formula	space group	theory	remark	result
hexagonal TiHf$_{2}$O$_{3}$	P$\bar{6}$2m, No. 189	r2SCAN	-	atomic volume 12 Å^3/atom
tetragonal Sn$_{2}$ThO$_{4}$	I4/mmm, No. 139	vdW-DF-cx	-	heat of formation -2.5 eV/atom
orthorhombic SnTl$_{2}$O$_{3}$	Cmcm, No. 63	r2SCAN	-	mass per unit volume 8.40 g/cm3; decomposition energy (negative if stable) 110 meV/atom; cohesive energy 3.84 eV/atom
Nb-doped WS$_{2}$ (10^20.55 cm⁻³) grown at 1100 °C with an anion share of 0.78	-	VASP (PBEsol)	in holes, at the solubility limit	log10 doping limit (cm⁻³) 20.91